revPBE run on GaAs, slab model of the (110) surface, about 8 Å thick finished: ionization potential = 4.6 eV
LDA run on ferroelectric orthorhombic HfO2, (100) surface, 13.2 Å film finished: ionization potential = 7.2 eV
PBEsol run on In5GaTe2Se4, ultrathin sheet finished: ionization potential = 5.7 eV
HSE06 run on trigonal NaCuCl2 in P3m1, No. 156, (11-20) surface, 6.1 Å film finished: ionization potential = 6.1 eV
PBE run on GeSi2N4 in P21/m, (010) surface, 7.4 Å film finished: ionization potential = 5.8 eV
PBEsol run on Cd2AsBr in P3m1, (11-20) surface, 4.4 Å film finished: ionization potential = 5.6 eV
PBEsol run on tetragonal SrYCoO4 in I4mm, No. 107, (100) surface, 3.7 Å film finished: ionization potential = 3.2 eV
PBEsol run on CuPt-ordered InGaP2 in R3m, (11-20) surface, 8.0 Å film finished: ionization potential = 5.3 eV
PBE+D4 run on β-Ga2O3, (100) surface, 6.1 Å film finished: ionization potential = 7.1 eV
PBE run on orthorhombic HfSnO4 in Cmmm, No. 65, (010) surface, 10.4 Å film finished: ionization potential = 7.0 eV
HSE06@PBE run on m-ZrO2, (001) surface, 7.8 Å film finished: ionization potential = 8.4 eV
revPBE run on In6Te2SSe3, ultrathin sheet (remark: doubtful) finished: ionization potential = 5.6 eV